DFT results

Q: What does HISS give for Ag1 Lu1 S1 Se1 (R-3m, No. 166) (biaxial ε_∥ = -3%, (11-20) plane)?
A: The calculated direct band gap is 2.752 eV.

Task: estimate the TPSSh result for Pb3 S4 Sn1 (R-3m, No. 166).
Answer: calculated direct band gap 0.501 eV

Task: estimate the PBEsol result for Ba1 Cl6 Na2 Sn1 (R3, No. 146).
Answer: calculated direct band gap 3.728 eV

Q: What does PBEsol give for Ba4 P1 Sb3 Zn2 (Cm, No. 8)?
A: The calculated direct band gap is 0.461 eV.

Task: estimate the optB88-vdW result for Al1 Bi1 S6 Sb2 (R3m, No. 160).
Answer: calculated direct band gap 0.824 eV

Task: estimate the r2SCAN+D3(BJ) result for Bi1 Br1 Ca1 Mg1 (R-3m, No. 166) (fixed CaMgBiI cell).
Answer: calculated direct band gap 1.924 eV

Q: What does HSE06 give for TiMnGa (I4mm) (on the lattice of VMnGa) (remark: doubtful: the gap is so narrow that the bands may be crossed or inverted)?
A: The calculated direct band gap is 0.478 eV.

Q: What does r2SCAN+rVV10 give for In1 O6 Sc1 Zn3 (R3m, No. 160)?
A: The calculated direct band gap is 1.809 eV.

Q: What does HSE06 give for zinc-blende AlP (F-43m)?
A: The calculated direct band gap is 4.154 eV.
In experiments on it, the smallest direct gap is 3.62 eV (zincblende, 300 K, excitonic gap, photoluminescence).

Q: What does GW (G0W0 from HSE06) give for Ca1 Cl3 P1 Zn2 (Pm, No. 6) (fixed CaZn2PBr3 cell)?
A: The calculated direct band gap is 4.122 eV.

Task: estimate the r2SCAN50 result for Ag1 Au1 Cs2 Te2 (P-6m2, No. 187) (uniaxial [0001] strain of +0.5%).
Answer: calculated direct band gap 2.650 eV, E(ε) − E(0) 0.095 meV per atom and uniaxial tensile stress (negative in compression) 0.170 GPa

Q: What does DD-RSH-CAM give for In4S2Te3Se (P1) (-2% biaxial strain in the (010) plane)?
A: The calculated direct band gap is 2.055 eV.